Calculations on K1 La1 O6 Ru2 in P4/mmm (-2% (100) biaxial strain) with PBEsol (remark: doubtful) yield a net magnetic moment μ of 0.0 μB/atom.

With PBE, we obtain for Co2 Fe1 Pt3 in Pmmm a net magnetic moment μ of 1.3 μB/atom.

Calculations on Sr2RuPbO6 in I4/m with r2SCAN yield a net magnetic moment μ of 0.3 μB/atom.

With revPBE, we obtain for Nb1 O8 Ta1 V2 in Pm (+1% (001) biaxial strain) a net magnetic moment μ of 0.3 μB/atom.